RPBE//rev-vdW-DF2 predicts that CNC(CH2)NC* → CH2CNC* + CN* on CH-precovered Ru(0001) (7.9 CH/nm²) (1.02 nm² surface supercell) (remark: the layer rearranges into a lower form than its reference; the layer has a lower arrangement that the search missed; counts from the reactant's rearranged layer) has an ETS − EIS, with the adsorbed reactant as initial state of 1.22 eV and an ETS − E(separately adsorbed products) of 1.16 eV.

vdW-DF2 gives EtSH adsorbed on bare β-Mo2N(001) (coverage 0.69 per nm², intact) (remark: the surface is metastable, as it has a lower form; at best metastable, as a reacted form is lower in r2SCAN+rVV10) a minimum S-Mo distance between adsorbate S and surface Mo of 2.65 Å.

harmonic free energies on rev-vdW-DF2 predicts that CO adsorbed on Hf/N-terminated HfN(100) (1.03 nm² surface supercell) (remark: not checked against measurements; rough, and ignores reactions) has an equilibrium adlayer density at 200 °C in 10 Pa CO of 5.8 per nm², an equilibrium adlayer density at 300 °C in 10 Pa CO of 0.0 per nm² and an equilibrium adlayer density at 400 °C in 10 Pa CO of 0.0 per nm².

PBEsol + Boltzmann transport with a constant mean free path predicts that rock-salt YBi (space group Fm-3m) (at the r2SCAN equilibrium geometry) (remark: not checked against measurements; without dispersion, so weakly bound layers or chains may lie too far apart) has a three-axis average of the transverse orbital MR at a field-mean free path product of 100 T nm of 1.4 %, a three-axis average of the transverse orbital MR at a field-mean free path product of 1000 T nm of 78 %, a longitudinal orbital MR ratio [ρ(B) − ρ(0)]/ρ(0) at Bℓ = 100 T nm, three-axis mean of 0.12 % and a longitudinal orbital MR ratio [ρ(B) − ρ(0)]/ρ(0) at Bℓ = 1000 T nm, three-axis mean of 2.1 %.

DFT (LDA) predicts that Mn_Ni substitution at the Σ3 (112)[1-10] STGB in CsCl-type NiAl (number of solute atoms per unit GB area = 2.49 nm⁻²) has a μ(Mn solute) of 2.04 Bohr magnetons.

hybrid DFT (HSE06) gives an O vacancy with 2 La in place of 2 Hf beside it near the interface of amorphous HfO2 on amorphous In2O3 (1.0 Å into the amorphous HfO2 from interface 1) (remark: one site in one model; this method missed its lab check) an isotropic HFCC (17O) of the atom with the largest spin population, charge state +1 of -71.5 MHz.

transition-state theory on r²SCAN+rVV10 gives the reaction F* + H2 → H* + HF on TiN(111), with a full layer of F in the places of the next N (0.93 nm² cell, gas at 10 Pa) (remark: this method missed its lab check on barriers) an Arrhenius activation energy referenced to the adsorbed state at 250 °C of 1.76 eV, a log10 of the pre-exponential factor for the reaction from the adsorbed state in s⁻¹ at 250 °C of 8.8, a log k (base 10, k in s⁻¹) for the surface reaction from the adsorbed state at 250 °C of -8.2, a log10 of the back-reaction rate constant in s⁻¹ at 250 °C of 12.7 and a log10 of the reactive uptake coefficient at 250 °C of -20.0.

PBEsol ΔSCF on r²SCAN+rVV10 geometries predicts that an O atom (in C4H8O; bonded to C, and to Si of the surface) of reacted butanal (turned into C4H10NO (with NH2 from the slab, on Si)) on Si3N4(0001) (β phase, NH2: 6.0 nm⁻², NH: 6.0 nm⁻²) (θ = 0.67 nm⁻²) (remark: not checked against measurements; other products may be lower) has a core-level O 1s binding-energy shift (relative to O bonded to C in gaseous butanal) of -2.40 eV.

hybrid DFT (HSE06) gives Zn_Si in 4H-SiC (space group P63mc) (4H, charge state +1, S = 3/2, hexagonal Si site, approximately C_3v symmetry) a total spin-up minus spin-down population of the C atoms of 2.66 electrons, a total spin-up minus spin-down population of the Si atoms of 0.11 electrons and a total spin-up minus spin-down population of the Zn atoms of 0.23 electrons.

r²SCAN ΔSCF gives an In atom (with a share of the trapped electrons; neighbours O at 2.08, 2.11 and 2.14 Å; nearest metal In at 2.76 Å; 1.56 Å from the defect) at an O vacancy holding one H (charge -1; as H on metal; the missing O was bonded to 2 In and 1 Zn; nearest metals In at 1.6 Å, In at 2.1 Å, In at 2.2 Å, Zn at 2.6 Å and Zn at 3.1 Å) in a-In–Ga–Zn–O with cation ratio In:Ga:Zn = 3:1:1 (remark: not checked against measurements; a learned potential made the glass; it may ionize in a larger cell; metals trap two of the electrons, and in HSE06 such forms are almost never as stable as charge +1; without the cell's charged background, about 0.2 eV higher per unit of positive charge) an In 3d BE shift vs. mean In BE of the defect-free film of -0.60 eV.

r²SCAN+rVV10 gives the reaction CH3O3S* + H2 → MeSO3H + H* at a full inhibitor layer of methanesulfonic acid (bound by MeSO3H + OH* → CH3SO3* + H2O; 3.4 per nm²) on amorphous SiO2 film surface with an areal OH density of 4.1/nm² (1.45 nm² surface unit cell) (remark: one patch of a glass that a learned potential made; the slab has a lower form) a H–O separation at the saddle point for the bond that forms of 1.24 Å, a H–Si separation at the saddle point for the bond that forms of 1.65 Å, an interatomic H–H distance at the TS for a bond that breaks of 0.96 Å, a dTS(O–Si) of the bond cleaved in the reaction of 1.81 Å, a lower limit on the imaginary-mode wavenumber at the TS of 593 cm⁻¹ and a ZPE(TS) − ZPE(separated reactants) of 0.15 eV.

PBE0-D4//rev-vdW-DF2 predicts that the sublimation Cu2(iPr-amd)2(s) → Cu2(iPr-amd)2(g) (molecular solid, C2/c, 4 f.u. per primitive cell) (remark: the same calculation in rev-vdW-DF2 missed its lab check on differences between like compounds) has a ΔE_sub (static, no vibrations) of 126.3 kJ/mol, a subl. enthalpy (298 K) of 122.6 kJ/mol and a D4 dispersion correction to the static sublimation energy of 142.4 kJ/mol.

transition-state theory on HSE06-D3(BJ)//r²SCAN+rVV10 predicts that the reaction O-Ta(NMe2)4* + H2O → O-Ta(NMe2)3(OH)* + HNMe2 (co-reactant's ligand exchange; following O-H* + Ta(NMe2)5 → O-Ta(NMe2)4* + HNMe2; the grafted Ta is bonded to two O of the surface) on OH-covered a-InGaZnO4 with 6.9 OH nm⁻² (surface cell area 1.16 nm²) (remark: r2SCAN+rVV10 missed its lab check on barriers; a higher saddle may lie on the way; a lower path may exist; one patch of a glass that a learned potential made; the barrier may be largely the molecule's release from another site) has a log10 of the reaction rate per free site in s⁻¹ from the gas at 1 Torr and 100 °C of -7.4, a log10 of the reaction rate per free site in s⁻¹ from the gas at 1 Torr and 200 °C of -5.5, a log10 of the reaction rate per free site in s⁻¹ from the gas at 1 Torr and 300 °C of -4.3, a log10 of the reaction rate per free site in s⁻¹ from the gas at 1 Torr and 400 °C of -3.5, a log₁₀ of the first-order rate constant for reaction from the adsorbed state, in s⁻¹, at 100 °C of -6.8 and a log₁₀ of the first-order rate constant for reaction from the adsorbed state, in s⁻¹, at 200 °C of -2.6.

DFT (PBEsol) predicts that Al_Zr in monoclinic ZrO2 (q = -1) has an Al–O distance (7th nearest O atom) of 2.79 Å and an Al–O stretching force constant for the 7th nearest O atom of -1.6 eV/Å².

r²SCAN+rVV10 with HSE06 band edges predicts that Mo_i in cubic ZnTe (remark: a lower state may be missing; a charge may not be stable; a further charge may be stable) has an upper limit of the stable charge-state range of 3 e.

HISS + transition-state theory with a kT/h prefactor gives a twofold-coordinated N with a dangling bond (bonded to two Si) near the Si4O5N2/Si(001) interface (3.7 Å into the amorphous Si4O5N2 from interface 2, total charge 0, reaction: N-H + H′2 → N-H′ + HH′) (remark: one path at one site in one model; not checked against measurements) a log10 of the forward rate constant (s⁻¹) from the ZPE-corrected barrier at 125 °C of -31.9, a log10 of the forward rate constant (s⁻¹) from the ZPE-corrected barrier at 400 °C of -13.4, a log10 of the reverse-reaction rate per second with zero-point vibrational energy correction, 125 °C of -29.6 and a log10 of the reverse-reaction rate per second with zero-point vibrational energy correction, 400 °C of -12.0.

ωB97X-D3(BJ) gives gaseous SnMe3(NCO)⁺ (doublet, cation of: (isocyanato)trimethyltin) a stockholder (Hirshfeld) charge on Sn of 0.76 e, a lowest net Hirshfeld charge of an individual CH₃ ligand of 0.07 e, a Hirshfeld charge per methyl ligand (most positive value) of 0.29 e, a Hirshfeld charge on the isocyanato ligand of -0.17 e, a Hirshfeld spin population on the Sn atom of 0.14 and a minimum Hirshfeld spin population on a single methyl ligand of 0.05.

ωB97M-V//ωB97X-D3(BJ) gives the reactant complex (RC) for SiCl3(CH2CH2CH3) + Si(O)(OSiH3)3 → SiCl3(CHCH2CH3) + Si(OH)(OSiH3)3 in the gas phase (doublet; second reactant: a molecular model of a non-bridging oxygen, which is an Si-O radical; surface modeled: silica) (remark: not checked against measurements) a H − H(separated reactants) at 298 K of -26.8 kJ/mol.

r²SCAN-D4//ωB97X-D3(BJ) gives the gas-phase dissociative electron attachment e⁻ + BCl3(NMe3) → BCl3⁻ + NMe3 (remark: not checked against measurements) a thermochemical reaction threshold ΔE(0 K) of 0.57 eV.

ωB97M-V//ωB97X-D3(BJ) gives the gas-phase dissociation SnClBr⁺ → SnCl + Br⁺ (remark: not checked against measurements) a ΔE_diss(0 K) of 5.29 eV.

DFT (PBEsol) gives the band of the Si-H stretch of SiH bonded to two Ge and Si (one mode per cell) at the reacting site after the step SiH4(g) → SiH3* + H* (at the two atoms of one dimer (bare Si and bare Si)) on clean Si0.25Ge0.75(001)-2×1 (2.5 nm² supercell) (remark: not checked against measurements; the product may have lower forms; rough, from few k-points) an IIR per cell (in-plane, x + y) of 8.4 km/mol.

DFT (r2SCAN) predicts that an O atom (bonded to 4 Zn; 3.35 Å from the defect) at an O vacancy holding one H (charge +1; as H on metal; the missing O was bonded to 4 Zn; nearest metals Zn at 1.8 Å, Zn at 2.0 Å, Zn at 2.5 Å, Zn at 3.0 Å and Ga at 3.0 Å) in amorphous gallium zinc oxide with an atomic Ga:Zn ratio of 1:2 (remark: not checked against measurements; a learned potential made the glass; without the cell's charged background, about 0.2 eV higher per unit of positive charge; with the core hole its sign may differ) has an initial-state O 1s core-level shift (CLS) from the mean O binding energy in the defect-free film of -0.36 eV and an initial-state chemical shift of the O 1s XPS binding energy from the same atom's defect-free value of 0.02 eV.

DFT (r2SCAN) predicts that N_O in amorphous In-Ga-Zn-O (In:Ga:Zn = 4:1:1) (remark: a learned potential made the glass; not checked against measurements, and a related check on crystals missed; a single hole may be bound too weakly) has a standard deviation over sites of the effective correlation energy U of 0.47 eV.

ωB97M-V//ωB97X-D3(BJ) gives gaseous ZnEt(SMe) (name: ethyl(methanethiolato)zinc) (remark: not checked against measurements) a vertical ionization energy of 8.64 eV, an IE_ad of 8.46 eV, an adiabatic EA of 0.01 eV and an anion vertical electron detachment energy (VEDE) of 0.94 eV.

HSE06 ΔSCF on r²SCAN+rVV10 geometries predicts that a C atom (in CH3In; bonded to 3 H and In) of reacted InMe3 (split into CH3In (on Ge) and 2 × CH3 (on Si)) on H-terminated Si0.5Ge0.5(100)-(2×1) (one H per dimer atom) (θ = 0.82 nm⁻²) (remark: its lab check passed, but had no case like this; one random arrangement of the alloy; other products may be lower) has a binding energy Eb of the carbon 1s level with respect to the vacuum level of the surface without adsorbates (calibrated to one measured line) of 288.33 eV.

DFT (r2SCAN) predicts that an O atom (bonded to 3 Ga; 3.54 Å from the defect) at interstitial H (charge -1; as H on metal; nearest metals Ga at 1.5 Å, Ga at 2.9 Å, Ga at 2.9 Å, Ga at 3.0 Å and Ga at 3.3 Å) in Ga2O3 (amorphous) (remark: such values missed their lab check; a learned potential made the glass; usually not the lowest form at this charge) has an electric quadrupole coupling constant C_Q of the O-17 nucleus of 5.93 MHz and an EFG asymmetry parameter η of 0.06.

r²SCAN+rVV10 predicts that the reaction HfCl4 → HfCl3* + Cl* at a full inhibitor layer of bis(dimethylamino)dimethylsilane (bound by SiMe2(NMe2)2 → SiC6H17N2* + ½ H2; 0.7 per nm²) on clean cobalt (0001) surface (1.47 nm² surface unit cell) has a Bader charge of the reacting Co atom at the transition state of 0.06 e, a Bader charge of the reacting Hf atom at the transition state of 2.07 e and a Bader charge of the reacting Cl atom at the transition state of -0.60 e.

RPBE//rev-vdW-DF2 gives HBr on the (110) surface of molybdenum precovered with 6.2 bromine atoms per nm² (1.12 nm² surface supercell) (remark: the same calculation in rev-vdW-DF2 missed its lab check on clean surfaces) a chemisorption or physisorption energy (negative if bound) of 0.21 eV and an E_ads − E_ads(clean surface), positive if weaker of 0.17 eV.

RPBE on rescaled r²SCAN geometries predicts that F at a vacancy trap on the Ta sublattice of TaSi2 (space group P6222) (remark: not checked against measurements) has a base-10 logarithm of the number of vacancies per host atom needed to bind half of the fluorine atoms at 100 °C of -32.8, a base-10 logarithm of the number of vacancies per host atom needed to bind half of the fluorine atoms at 400 °C of -18.5 and a base-10 logarithm of the number of vacancies per host atom needed to bind half of the fluorine atoms at 800 °C of -11.9.

ωB97M-V/SMD//B3LYP-D4 gives Si-O cleavage by aqueous HO2⁻ (O-O bond preserved) in a SiF3-OSiH3 cluster representing SiO2 (1 M etchant, 3 more waters treated explicitly, associative channel) (remark: this method missed its lab check) a free energy of TS4 (3 hydrogen transfers) relative to the isolated reactants at 25 °C of -11.8 kJ/mol, a ΔG(INT4) vs. separated reactants (adduct, 25 °C) of -27.9 kJ/mol and a Gibbs free energy of the product complex relative to the separated reactants at 25 °C of -46.5 kJ/mol.

DFT (r2SCAN) predicts that tetragonal (P42/nmc) HfO2 with Al on 12.5% of the cation sites and compensating vacancies on 3.12% of the O sites, with the dopants clustered on neighbouring sites (no applied stress or strain, modeled with a Hf28Al4O62 cell) (remark: not checked against measurements; the tetragonal cell is distorted, and is tetragonal only on average) has an average high-frequency dielectric constant ε∞ of 4.44.

CCSD(T)//PBE0-D3(BJ) gives the gas-phase reaction GeMe3(OMe) → GeHMe3 + HCHO (remark: not checked against measurements) a ΔrH(298 K) of 125.9 kJ/mol.